Computed values

Compound & Symmetry & System & measured & Theory & Calculated bandgap energy [eV] \\
\hline
monoclinic ordered W$_{0.25}$Mo$_{0.75}$S$_{1.5}$Se$_{0.5}$ & Pm, #6 & - & - & GW (G₀W₀@PBE) & 1.26 \\
CuAu-I-type GaAs$_{0.5}$Sb$_{0.5}$ & - & - & GaAs0.5Sb0.5 (alloy, F-43m): band gap = 0.81 eV & PBEsol & 0.00 \\
trigonal BGaN$_{3}$Sc & P-3m1, #164 & - & - & LAK & 1.03 \\
K2Te & Fm-3m & - & - & HSE06 & 2.57 \\
trigonal Nb$_{3}$O$_{9}$Pb$_{2}$Sn & P-3m1, #164 & - & - & r2SCAN+SOC & 0.00 \\
monoclinic AlGa$_{3}$In$_{2}$N$_{6}$ & Cm, #8 & +3% biaxial strain in the (001) plane & - & HSE06@PBE & 2.02 \\
orthorhombic Al$_{2}$O$_{6}$SrZr & Imm2, #44 & +0.8% biaxial strain in the (001) plane & - & PBE & 3.51 \\
rock-salt ClNa & Fm-3m, #225 & - & band gap = 8.97 eV & HSE06@PBE & 6.28 \\
LiGaGe & P63mc & - & - & rSCAN & 0.00 \\
rhombohedral Al$_{2}$Mo$_{3}$Nb$_{3}$ & R32, #155 & +1% biaxial strain in the (0001) plane & - & rSCAN & 0.00 \\
orthorhombic BiCuS$_{2}$ & Pnma, #62 & - & band gap = 1.65 eV (approximate value) & PBE & 0.51 \\
orthorhombic MnO$_{4}$V & Pmn2$_{1}$, #31 & - & - & PBE & 0.00 \\